crystal  space group  case  method  remark  magnetic moment per atom [Bohr magnetons per atom]
FeSr2O3Cl  P4/nmm  -3% uniaxial strain along [110]  DFT-PBEsol  -  0.60
Ni5PtFeMn  P4/mmm  -  DFT-PBEsol  -  1.21
Mn6CrSbO12  C2/m  -  PBE+U  -  1.35
CuEuO2  R-3m  -  DFT (r2SCAN)  -  1.50
VZrHfSe6  P3m1  -  DFT-PBEsol  -  0.21
LuCrO3  R-3c  -  DFT-PBE  -  0.00
SnMnNAs  P3m1  -  RPBE  -  0.71
CuCoLa2Sb4  P-4m2  -  DFT-PBE  -  0.15
cubic ReK2Br6  -  +2% biaxial strain in the (111) plane  HSE06@PBE  not the ground state  0.33
NiRhRuCu  F-43m  on the lattice of CuRuCoNi  DFT-PBEsol  -  0.00
InCr2Sr4O9  Fmm2  -  DFT (r2SCAN)  -  0.31
CrSSe  P3m1  +1% biaxial strain in the (0001) plane, other dimensions held  rev-vdW-DF2  -  0.72
NiFeB2  Amm2  -0.5% biaxial strain in the (001) plane  DFT (LDA)  -  0.25
KCrAsO4  Pna21  -  PBE+U  -  0.00
MnS  P63/mmc  at 7.5 GPa  DFT-PBEsol  -  0.00
SrMn2BiO6  I4mm  -1.2% uniaxial strain along [100]  DFT-PBEsol  -  0.70